Calculated properties

CO (one molecule) on hexagonal bilayer SiO<sub>2</sub> (free-standing, no defects), at the bottom of the physisorption potential well | r2SCAN+rVV10 | O-C bond length in the molecule 1.136 Å | largest sheet-atom displacement 0.01 angstrom | net spin magnetic moment μ<sub>s</sub> 0.00 μ_B